Computed values

α-quartz silica, (Sn_Si + Oᵢ) complex, net charge +2, spin quantum number 1, approx. C1 local symmetry by DD-PBE0 on HSE06 geometries → net spin on all the O atoms 1.98 electrons, net spin on all the Si atoms 0.02 electrons, net spin on all the Sn atoms 0.00 electrons
ZnO (zinc oxide), Oᵢ center, defect charge +1, electron spin 1/2, point symmetry ~C1 by PBEsol on HSE06 geometries → net spin on all the O atoms 0.90 electrons, net spin on all the Zn atoms 0.10 electrons
monoclinic zirconia, V_O center, -1 charge state, spin-1/2, at the O site with 4 Zr neighbors at an average distance of 2.21 Å, near-C1 symmetry by hybrid DFT (HSE06) → net spin on all the O atoms 0.27 electrons, net spin on all the Zr atoms 0.73 electrons